According to rev-vdW-DF2, AuSH in P1̄ has a lowest ω_opt(Γ) (< 0 if imaginary) of 39.07 cm⁻¹.

According to DFT-PBEsol, V₂Mo₃ intermetallic in R3̄m has a lowest ω_opt(Γ) (< 0 if imaginary) of 211.1 cm⁻¹, a 300 K lattice-scattering resistivity in the basal plane of 6.306 uOhm cm, a ρph(300 K) along c of 7.021 uOhm cm, an electron-phonon coupling parameter of 0.274 and a 300 K electron mean free path of 12.45 nm.

According to PBE0, NaMgZnBO₃Br₂ in R3 has a lowest ω_opt(Γ) (< 0 if imaginary) of 37.14 cm⁻¹.

At the PET-MAD-S 1.6 (machine-learned potential) level, ZrPdAuSn intermetallic in F4̄3m shows a lowest ω_opt(Γ) (< 0 if imaginary) of 60.37 cm⁻¹.